formula; system; theory; remark; result
amorphous oxide with a metal composition of In:Ga:Zn = 5:1:3; "O atom (of a hydroxyl; neighbours Ga at 1.92 Å (which has 4 O), Zn at 2.04 Å (4 O), In at 2.47 Å (6 O); H at 1.002 Å; 1.0 Å from the defect) at interstitial H (charge +1; as a hydroxyl; nearest metals Zn at 2.2 Å, Ga at 2.4 Å, In at 2.5 Å, In at 2.8 Å and In at 2.9 Å)"; r2SCAN meta-GGA; "such values missed their lab check; a learned potential made the glass"; "¹⁷O quadrupolar coupling constant C_Q -4.14 MHz; quadrupolar asymmetry parameter ηQ 0.67"
asymmetric 105° (3 -1 -4)/(-1 -5 4) GB in C54-phase TiSi2; with a the shortest axis and c the longest; DFT (PBEsol); not checked against measurements; interfacial energy of the grain boundary 1.55 J/m^2
α-cristobalite SiO2(101) with 4.9 single silanols per nm²; band of the symmetric C-H stretch of CH3 bonded to Si (2 modes per cell) at the reacting site after the step O-H* + SiMe3Cl → O-SiMe2Cl* + CH4, 1.6 nm² cell; DFT (PBEsol); "not checked against measurements; the product may have lower forms; rough, from few k-points"; IR band intensity per simulation cell (sum over both field directions parallel to the surface) 11 km/mol
gas-phase ion-pair formation e⁻ + SnCp(OH) → Sn(OH)⁺ + Cp⁻ + e⁻; -; PBE0-D3(BJ)//ωB97X-D3(BJ); not checked against measurements; Eth (thermochemical, 0 K) 7.68 eV